DFT results

Formula, Space group, Theory, Optical absorption per unit volume of a small spherical particle in water between 400 and 700 nm [μm²/μm³], Optical absorption per unit volume of a small spherical particle in water between 700 and 1350 nm [μm²/μm³]
AgPdO2, Pmmm, DFT-r2SCAN, 17, 14
La2RhZn16, "R3m, No. 160", DFT-r2SCAN, 15, 4.0
BiCNZr3, "P-3m1, No. 164", DFT-r2SCAN, 21, 4.3
In5Rh, "Pmma, No. 51", DFT-r2SCAN, 11, 2.9